Computed values

compound  space group  functional  remark  result  observed
CuAg2In2  P-3m1  PBEsol  -  density of states N(E) averaged over approximately E_F ± 0.2 eV 0.240 states/eV per atom  -
EuCu4Al8  I4/mmm  PBE+U  -  length of lattice vector a 8.876 Å; c-axis length 5.200 Å  a = 8.902, c = 5.105 Å (ThMn12 type)
W8Re  I4/mmm  LDA  -  lowest zone-centre optic mode frequency (negative when imaginary) 120.0 cm⁻¹  -
MgCdZn2O4  I-4m2  TPSS  doubtful: it includes the strain energy of another functional's geometry  formation energy -1.59 eV per atom  -
Sn3Ge2Pb7  P3m1  HSE06  doubtful: it includes the strain energy of another functional's geometry  formation energy 0.22 eV per atom  -
La4Ni8AgPdSb6  I-42m  r2SCAN  -  density of states N(E) averaged over approximately E_F ± 0.4 eV 0.584 states/eV per atom  -
CaAg2Ga3  P6/mmm  AM05  -  calculated band-gap energy 0.00 eV  -
Nb3InN  Cmcm  r2SCAN+SOC  -  formation energy -0.57 eV per atom  -